DFT results

Calculations on aniline adsorbed on a-SiO₂ in the dried state (surface concentration of free OH: 1.4/nm²) with Si sites that are strained and exposed (1.45 nm² supercell) with ωB97M-V//r²SCAN+rVV10 (remark: not checked against measurements; one patch of a glass that a learned potential made; the slab has a lower form) yield an energy of molecular adsorption, with negative values meaning bound of -1.86 eV.
Calculations on tricarbonyl(2,3-dimethylbutadiene)ruthenium adsorbed on a full inhibitor layer of acetic acid (bound by AcOH + NH2* → C2H3O2* + NH3; 4.3 per nm²) on amorphous Si₃N₄ with 4.3 NH₂ and 4.3 NH per 100 Å² of surface (1.16 nm² supercell) with optB88-vdW//r²SCAN+rVV10 (remark: not checked against measurements; one patch of a glass that a learned potential made; the slab has a lower form) yield an energy of molecular adsorption, with negative values meaning bound of -0.92 eV.
Calculations on tetrakis(dimethylamido)hafnium adsorbed on a full inhibitor layer of methoxytrimethylsilane (bound by SiMe3(OMe) → SiC4H11O* + ½ H2; 2.7 per nm²) on bare W(110) (1.48 nm² cell) with rev-vdW-DF2//r²SCAN+rVV10 (remark: not checked against measurements) yield an energy of molecular adsorption, with negative values meaning bound of -0.51 eV.